Crystal, Space group, Case, Theory, Remark, ²⁷Al isotropic hyperfine coupling constant [MHz], ²⁷Al anisotropic hyperfine constant b (A∥ = a + 2b) [MHz]
w-AlN, -, "pair made of a vacant N site and Si incorporated on the Al sublattice, charge -1, spin 1/2, about Cs symmetry, nucleus: Al with 3 N at 2.00 to 2.01 Å, with the most spin", PBEsol on HSE06 geometries, the isotropic part lacks core polarization, 30.3, 11.5
α-Al2O3, R-3c, "C on O's site next to Si on Al's site, charge 0, spin 1/2, about C1 symmetry, nucleus: Al with 5 O at 1.88 to 2.02 Å and 1 C at 1.92 Å, 1.92 Å from the atom with the most spin", hybrid DFT (HSE06), the isotropic part lacks core polarization, -18.8, 2.75